Simulation summary

At the DFT-r2SCAN level, TaBi7O16 (P-1) shows a V/N of 14.2 Å³ per atom.
At the DFT-r2SCAN level, IrAlSr2O6 (Fm-3m) shows a V/N of 11.4 Å³ per atom.
At the DFT-r2SCAN level, Ti3InN2 (P63/mmc) shows a V/N of 12.7 Å³ per atom.
According to r2SCAN+U, Nb7Cu3O19 (C2) has a V/N of 11.9 Å³ per atom.
At the r2SCAN+rVV10 level, Sc5Te4Se (I4/mmm) shows a V/N of 24.3 Å³ per atom.
According to DFT-r2SCAN, Hf2Pt2InAs (I-42d) has a V/N of 20.4 Å³ per atom.
According to DFT-r2SCAN, Au2MgO3 (P6322) has a V/N of 12.8 Å³ per atom.
According to r2SCAN+rVV10, PbSe4 (P1) has a V/N of 28.6 Å³ per atom.
According to DFT-r2SCAN, Pb2Cu2Pt4Ni4Y5Lu5Sb8 (I-4) has a V/N of 22.2 Å³ per atom.
According to MS2, Zn12BeK (Fm-3c) has a V/N of 15.1 Å³ per atom.
At the DFT-r2SCAN level, InAgCaSrAs2H2 (Pmna) shows a V/N of 19.5 Å³ per atom.
At the r2SCANh level, Re3AlO12 (R3) shows a V/N of 17.2 Å³ per atom.